Calculated properties

Σ83 (735)[11-2] symmetric tilt grain boundary in bcc W | DFT-r2SCAN | r_max of interstitial sites (site centre to nearest nucleus): 2.26 Å
the Σ25 (430)[001] symmetric tilt grain boundary in bcc Mo | DFT-r2SCAN | r_max of interstitial sites (site centre to nearest nucleus): 2.03 Å
Σ3 (331)/(5 5 11)[1-10] ATGB in fcc Cu | DFT-r2SCAN | r_max of interstitial sites (site centre to nearest nucleus): 1.90 Å
the intrinsic stacking fault on (1 1 1) with displacement vector 1/6[1 1 -2] in fcc Rh | DFT-r2SCAN | r_max of the interstitial voids (to the nearest nucleus): 1.91 Å
the Σ3 (331)/(5 5 11)[1-10] asymmetric tilt grain boundary in fcc Al | DFT-r2SCAN | r_max of interstitial sites (site centre to nearest nucleus): 2.14 Å
the asymmetric 22° grain boundary (10 -9 -1 7)/(5 -11 6 7) in hcp Ru | DFT-r2SCAN | r_max of the interstitial voids (to the nearest nucleus): 2.12 Å
CsCl-type IrAl with a Σ13 (320)[001] symmetric tilt grain boundary | DFT-r2SCAN | r_max of interstitial sites (site centre to nearest nucleus): 2.21 Å
Σ19 (331)[1-10] symmetric tilt grain boundary in CsCl-type NiAl | DFT-r2SCAN (remark: a lower structure may exist) | r_max of interstitial sites (site centre to nearest nucleus): 1.99 Å
Σ17 (334)[1-10] symmetric tilt boundary of a diamond-cubic silicon bicrystal | DFT-r2SCAN (remark: may depend on the cell's size) | r_max of interstitial sites (site centre to nearest nucleus): 2.75 Å
Σ7 (321)[-111] symmetric tilt grain boundary in diamond-cubic Ge | DFT-r2SCAN | r_max of interstitial sites (site centre to nearest nucleus): 2.89 Å
the Co-rich antiphase boundary on (1 1 1) with displacement vector 1/2[1 0 0] in fluorite CoSi2 | DFT-r2SCAN | r_max of the interstitial voids (to the nearest nucleus): 2.30 Å